Simulation summary

We ran r2SCAN+U on SrCu3Ge4O12 (Im-3) and found that its ρ is 6.60 g/cm3 and its E_compound − E_competing phases is 45 meV/atom. We ran r²SCAN on ScPtP (Pnma) and found that its ρ is 9.50 g/cm3, its cohesive energy is 5.72 eV/atom and its Fermi-level density of states is 0.054 per eV per atom. We ran r²SCAN on CaAl2Si2-type BaMg2As2 and found that its ρ is 4.13 g/cm3, its E_compound − E_competing phases is -123 meV/atom and its cohesive energy is 3.39 eV/atom. When Cs2CuNbTe4 (Fddd) is calculated with r²SCAN, the ρ is 4.74 g/cm3 and the cohesive energy is 3.45 eV/atom.